First-principles data

* FeRuPt4Ni4 in P4mm: r²SCAN enthalpy of formation -0.08 eV atom⁻¹
* Li₂GeSe₃ in No. 44: GGA-PBEsol enthalpy of formation -0.75 eV atom⁻¹
* Ti₃Al₃CN₅ in No. 156: r²SCAN enthalpy of formation -1.49 eV atom⁻¹
* Fe₇Cr₆ in No. 166: PET-OMat-S (machine-learned potential) enthalpy of formation 0.12 eV atom⁻¹
* Fe₇InCN in No. 129: r²SCAN (remark: doubtful: it includes the strain energy of another functional's geometry) enthalpy of formation 0.13 eV atom⁻¹
* Re₂Sn₃Te₁₀ in No. 164: LAK (remark: doubtful: it includes the strain energy of another functional's geometry) enthalpy of formation 0.20 eV atom⁻¹
* NiPtRu6 in P4/nmm: SevenNet-0 (machine-learned potential) enthalpy of formation 0.05 eV atom⁻¹
* MgHfO₃ in No. 99: r²SCAN (remark: doubtful: it includes the strain energy of another functional's geometry) enthalpy of formation -3.06 eV atom⁻¹
* CaFeC in P4/nmm: PET-OMat-S (machine-learned potential) enthalpy of formation -0.14 eV atom⁻¹
* SrO in No. 194: r²SCAN enthalpy of formation -2.93 eV atom⁻¹ [experimental value: SrO (NaCl type, Fm-3m): formation enthalpy -141.1 kcal/mol]
* TiReTe4 in P-3m1: LDA (remark: doubtful: it includes the strain energy of another functional's geometry) enthalpy of formation -0.20 eV atom⁻¹
* PtZn₃ in No. 139: r²SCAN+SOC enthalpy of formation -0.42 eV atom⁻¹